DFT results

1. a-SiO$_2$ (4.1 OH/nm²), trichloro(cyclopentadienyl)hafnium adsorbed on a full inhibitor layer of acetic acid (bound by AcOH + OH* → C2H3O2* + H2O; 3.4 per nm²), 1.45 nm² cell, gas at 10 Pa: transition-state theory on HSE06-D3(BJ)//r2SCAN+rVV10 (remark: not checked against measurements; one patch of a glass that a learned potential made; the slab has a lower form; with estimated vibrations) log10 of the equilibrium fractional coverage by the intact molecule, ignoring reactions (250 °C) -6.4